CdGa2SiAs4 [I-42m] was studied in PBE0-1/3, where its V/N equals 23.2 Å³ per atom.

γ-Nb4N3 was studied in hybrid DFT (HSE06), where its V/N equals 11.7 Å³ per atom.

Within hybrid DFT (HSE06), Cu4Sn2S2TeSe3 [P1] is found to have a V/N of 23.3 Å³ per atom.

LiAuP2 [Cm] was studied in DFT (r2SCAN), where its V/N equals 19.5 Å³ per atom.